Computed values

| crystal | symmetry | system | method | computed band gap [eV] | experimental value |
|---|---|---|---|---|---|
| silver aluminum sulfide (AgAlS2) | P3m1 | ε = +1% along [11-20], all other strain components zero | HSE | 2.84 | unstrained AgAlS2 (chalcopyrite, I-42d): band gap = 3.13 eV |
| indium gallium arsenide (In2GaAs3) | Immm | - | GGA-PBEsol | 0.00 | - |
| BrClFr5I3 | P1 | Cm site ordering, fraction of unlike pairs = 42% | HSE | 4.47 | - |
| silver manganese titanium sulfide (AgMnTiS4) | Imma | (001) in-plane biaxial strain of -3% | PBEsol+DMFT | 0.00 | - |
| Mo | Im-3m | - | TPSS | 0.00 | band gap = 0 eV (a metal, no gap) |
| lutetium tin oxide (Lu2SnO) | P4/nmm | +1.5% [110] uniaxial strain | r²SCAN | 0.00 | - |
| Ti2Nb2AgCu5 | P4mm | - | GGA-PBEsol | 0.00 | - |
| BTe | P-3m1 | - | rev-vdW-DF2 | 1.48 | - |